Calculated properties

We ran r²SCAN shifted to the HSE06 gap on Ba(ClO3)2 (Fdd2) and found that its direct optical absorption onset E_onset at 1 μm⁻¹ is 7.24 eV, its calculated absorption threshold measured from the band-gap energy is 0.11 eV, its direct optical absorption onset E_onset at 10 μm⁻¹ is 7.28 eV, its absorption coefficient at 589 nm from direct transitions is 0.00 per μm and its maximum theoretical PV efficiency for a 0.5-micrometer-thick absorber (direct absorption only) is 0.0 %.
When AgTiF6 (P-1, no. 2) is calculated with r²SCAN shifted to the HSE06 gap, the direct optical absorption onset E_onset at 1 μm⁻¹ is 3.01 eV, the calculated absorption threshold measured from the band-gap energy is 0.06 eV, the direct optical absorption onset E_onset at 10 μm⁻¹ is 3.35 eV, the absorption coefficient at 589 nm from direct transitions is 0.00 per μm and the maximum theoretical PV efficiency for a 0.5-micrometer-thick absorber (direct absorption only) is 3.3 %.
We ran r²SCAN+rVV10 shifted to the HSE06 gap on SrI2·6H2O (P321, no. 150) and found that its direct optical absorption onset E_onset at 1 μm⁻¹ is 4.64 eV, its calculated absorption threshold measured from the band-gap energy is 0.15 eV, its direct optical absorption onset E_onset at 10 μm⁻¹ is 6.07 eV, its absorption coefficient at 589 nm from direct transitions is 0.00 per μm and its maximum theoretical PV efficiency for a 0.5-micrometer-thick absorber (direct absorption only) is 0.0 %.
When C16H28CuN4O14 (P-1, no. 2) is calculated with r²SCAN+rVV10 shifted to the HSE06 gap, the direct optical absorption onset E_onset at 1 μm⁻¹ is 4.94 eV, the calculated absorption threshold measured from the band-gap energy is 0.56 eV, the direct optical absorption onset E_onset at 10 μm⁻¹ is 6.17 eV, the absorption coefficient at 589 nm from direct transitions is 0.00 per μm and the maximum theoretical PV efficiency for a 0.5-micrometer-thick absorber (direct absorption only) is 0.0 %.
We ran r²SCAN shifted to the HSE06 gap on weberite-type La3TaO7 (Cmcm) and found that its direct optical absorption onset E_onset at 1 μm⁻¹ is 5.30 eV, its calculated absorption threshold measured from the band-gap energy is 0.27 eV, its direct optical absorption onset E_onset at 10 μm⁻¹ is 5.46 eV, its absorption coefficient at 589 nm from direct transitions is 0.00 per μm and its maximum theoretical PV efficiency for a 0.5-micrometer-thick absorber (direct absorption only) is 0.0 %.
We ran r²SCAN+rVV10 shifted to the HSE06 gap on C4H8CuN4O8 (C2/c, no. 15) and found that its direct optical absorption onset E_onset at 1 μm⁻¹ is 4.11 eV, its calculated absorption threshold measured from the band-gap energy is 0.02 eV, its direct optical absorption onset E_onset at 10 μm⁻¹ is 6.33 eV, its absorption coefficient at 589 nm from direct transitions is 0.00 per μm and its maximum theoretical PV efficiency for a 0.5-micrometer-thick absorber (direct absorption only) is 0.0 %.
When K3FeV2O8 (P-3m1, no. 164) is calculated with r²SCAN+U shifted to the HSE06 gap, the direct optical absorption onset E_onset at 1 μm⁻¹ is 3.46 eV, the calculated absorption threshold measured from the band-gap energy is 0.14 eV, the direct optical absorption onset E_onset at 10 μm⁻¹ is 3.86 eV, the absorption coefficient at 589 nm from direct transitions is 0.00 per μm and the maximum theoretical PV efficiency for a 0.5-micrometer-thick absorber (direct absorption only) is 1.4 %.
We ran r²SCAN shifted to the HSE06 gap on ordered In0.25Al0.75N (Cm, no. 8) and found that its direct optical absorption onset E_onset at 1 μm⁻¹ is 3.62 eV, its calculated absorption threshold measured from the band-gap energy is 0.12 eV, its direct optical absorption onset E_onset at 10 μm⁻¹ is 4.61 eV, its absorption coefficient at 589 nm from direct transitions is 0.00 per μm and its maximum theoretical PV efficiency for a 0.5-micrometer-thick absorber (direct absorption only) is 0.9 %.
When Rb3NaZn2H8 (P-3m1) is calculated with r²SCAN shifted to the HSE06 gap, the direct optical absorption onset E_onset at 1 μm⁻¹ is 5.36 eV, the calculated absorption threshold measured from the band-gap energy is 0.40 eV, the direct optical absorption onset E_onset at 10 μm⁻¹ is 5.62 eV, the absorption coefficient at 589 nm from direct transitions is 0.00 per μm and the maximum theoretical PV efficiency for a 0.5-micrometer-thick absorber (direct absorption only) is 0.0 %.
When BaCuO2Br (Cmcm) is calculated with r²SCAN shifted to the HSE06 gap, the direct optical absorption onset E_onset at 1 μm⁻¹ is 2.91 eV, the calculated absorption threshold measured from the band-gap energy is 0.27 eV, the direct optical absorption onset E_onset at 10 μm⁻¹ is 3.88 eV, the absorption coefficient at 589 nm from direct transitions is 0.00 per μm and the maximum theoretical PV efficiency for a 0.5-micrometer-thick absorber (direct absorption only) is 4.5 %.
We ran r²SCAN shifted to the HSE06 gap on SrBr2·H2O (Pnma, no. 62) and found that its direct optical absorption onset E_onset at 1 μm⁻¹ is 5.61 eV, its calculated absorption threshold measured from the band-gap energy is 0.10 eV, its direct optical absorption onset E_onset at 10 μm⁻¹ is 6.53 eV, its absorption coefficient at 589 nm from direct transitions is 0.00 per μm and its maximum theoretical PV efficiency for a 0.5-micrometer-thick absorber (direct absorption only) is 0.0 %.
When CsMoO(P2O7) (P21/c) is calculated with r²SCAN+U shifted to the HSE06 gap, the direct optical absorption onset E_onset at 1 μm⁻¹ is 3.26 eV, the calculated absorption threshold measured from the band-gap energy is 0.02 eV, the direct optical absorption onset E_onset at 10 μm⁻¹ is 4.91 eV, the absorption coefficient at 589 nm from direct transitions is 0.00 per μm and the maximum theoretical PV efficiency for a 0.5-micrometer-thick absorber (direct absorption only) is 1.3 %.
We ran r²SCAN shifted to the HSE06 gap on LaZrTa3O11 (C2, no. 5) and found that its direct optical absorption onset E_onset at 1 μm⁻¹ is 5.23 eV, its calculated absorption threshold measured from the band-gap energy is 0.26 eV, its direct optical absorption onset E_onset at 10 μm⁻¹ is 5.48 eV, its absorption coefficient at 589 nm from direct transitions is 0.00 per μm and its maximum theoretical PV efficiency for a 0.5-micrometer-thick absorber (direct absorption only) is 0.0 %.
When C14H15Br2NO (P-1) is calculated with r²SCAN+rVV10 shifted to the HSE06 gap, the direct optical absorption onset E_onset at 1 μm⁻¹ is 4.93 eV, the calculated absorption threshold measured from the band-gap energy is 0.15 eV, the direct optical absorption onset E_onset at 10 μm⁻¹ is 5.15 eV, the absorption coefficient at 589 nm from direct transitions is 0.00 per μm and the maximum theoretical PV efficiency for a 0.5-micrometer-thick absorber (direct absorption only) is 0.0 %.
We ran r²SCAN shifted to the HSE06 gap on Rb2Mo2O7 (Ama2, no. 40) and found that its direct optical absorption onset E_onset at 1 μm⁻¹ is 4.91 eV, its calculated absorption threshold measured from the band-gap energy is 0.07 eV, its direct optical absorption onset E_onset at 10 μm⁻¹ is 5.03 eV, its absorption coefficient at 589 nm from direct transitions is 0.00 per μm and its maximum theoretical PV efficiency for a 0.5-micrometer-thick absorber (direct absorption only) is 0.0 %.
When MnO2 (R-3m, no. 166) is calculated with r²SCAN+U+rVV10 shifted to the HSE06 gap, the direct optical absorption onset E_onset at 1 μm⁻¹ is 3.48 eV, the calculated absorption threshold measured from the band-gap energy is 0.18 eV, the direct optical absorption onset E_onset at 10 μm⁻¹ is 3.79 eV, the absorption coefficient at 589 nm from direct transitions is 0.00 per μm and the maximum theoretical PV efficiency for a 0.5-micrometer-thick absorber (direct absorption only) is 1.3 %.